crystal, case, theory, remark, result
ruthenium thermal ALD on the Ru(0001) surface by alternating RuF5 and CH3OH pulses, "doses: 10 Pa for 2 s then 100 Pa for 10 s, with 5 s purges", a mean-field microkinetic model on r2SCAN+rVV10//rev-vdW-DF2 (worse than guessing on published processes), "this model missed its lab check; no growth of Ru, with solid C favoured; that may be false, as this functional puts deposition too far uphill; a gap in growth may be false, as a full layer can jam in the model", net Ru growth per cycle (300 °C) 0.00 atoms/nm²
"thermal ALD of RuSi on Ru/Si-terminated CsCl-type RuSi(110) from Ru(acac)3, then SiH2Cl2", "doses: 10 Pa for 2 s then 100 Pa for 10 s, with 5 s purges, acac: acetylacetonate", a mean-field microkinetic model on RPBE//rev-vdW-DF2 (worse than guessing on published processes), "this model missed its lab check; the model has no sink for the precursor's carbon, so any that stays limits growth; some by-products' volatility is assumed; saturation is unsure, as dense layers rebuild the surface; no growth of RuSi; that may be false, as this functional puts deposition too far uphill", net Ru growth per cycle (100 °C) 0.00 atoms/nm²; net Si growth per cycle (100 °C) 0.00 atoms/nm²; net Ru growth per cycle (200 °C) 0.00 atoms/nm²; net Si growth per cycle (200 °C) 0.00 atoms/nm²; net Ru growth per cycle (300 °C) 0.00 atoms/nm²; net Si growth per cycle (300 °C) 0.00 atoms/nm²